Simulation summary

Within PBEsol, B2 MnV is found to have a density of states at the Fermi level of 0.286 states/eV per atom and a mean Fermi velocity of 5.970 10⁵ m/s.